Calculated properties

* Ho₃TlN(100) (space group Pm-3m): r2SCAN surface energy γ 1.19 J/m^2